Computed values

We ran r²SCAN on GeSb2Se4 (I-4m2) and found that its energy of formation is -0.15 eV per atom.
We ran r²SCAN on BaCu2S4 (I41/a, No. 88) and found that its energy of formation is -0.73 eV per atom.
We ran r²SCAN on LuScCu2Si2 (P-6m2, No. 187) (remark: doubtful: it includes the strain energy of another functional's geometry) and found that its energy of formation is -0.67 eV per atom.
We ran GGA-PBEsol on vacancy-ordered double perovskite Rb2SeBr6 and found that its energy of formation is -1.09 eV per atom.
When Na2SnF6 (P-31m, No. 162) is calculated with PET-MAD-S 1.6 (machine-learned potential), the energy of formation is -2.95 eV per atom.
We ran PET-MAD-S 1.6 (machine-learned potential) on ordered NaAlSe0.5S1.5 (C2, No. 5) and found that its energy of formation is -1.39 eV per atom.
When TaFe6Zn (P4/mmm, No. 123) is calculated with PET-OMat-S (machine-learned potential), the energy of formation is 0.00 eV per atom.
We ran LAK on CaGe4O4 (I41/amd, No. 141) (remark: doubtful: it includes the strain energy of another functional's geometry) and found that its energy of formation is -0.81 eV per atom.
We ran HSE on Ti5Ta (Amm2, No. 38) (remark: doubtful: it includes the strain energy of another functional's geometry) and found that its energy of formation is 0.07 eV per atom.
We ran HSE on Mg3ScTe4 (Cmmm, No. 65) (remark: doubtful: it includes the strain energy of another functional's geometry) and found that its energy of formation is -1.01 eV per atom.
We ran PET-OMat-S (machine-learned potential) on Fe8GaGe2 (Immm, No. 71) (remark: doubtful: it relaxed to a cell whose proportions differ from the given one's by over 8%) and found that its energy of formation is -0.03 eV per atom.
When ordered Ba0.25Sr0.5Ca0.25Hf0.5Ti0.5O3 (R3m, No. 160) is calculated with r²SCAN+rVV10 (remark: doubtful: it includes the strain energy of another functional's geometry), the energy of formation is -3.64 eV per atom.
We ran GGA-PBEsol on Co5CuTi6 (Cmmm, No. 65) and found that its energy of formation is -0.35 eV per atom.
We ran HSE on Cs2FeSe2O6 (R-3m, No. 166) (remark: doubtful: it includes the strain energy of another functional's geometry) and found that its energy of formation is -1.34 eV per atom.
When Ti3S2Se2Te2 (P3m1, No. 156) is calculated with r²SCAN+rVV10 (remark: doubtful: it includes the strain energy of another functional's geometry), the energy of formation is -1.05 eV per atom.
We ran r²SCAN on Tl6OSe2 (P-3m1, No. 164) and found that its energy of formation is -0.49 eV per atom.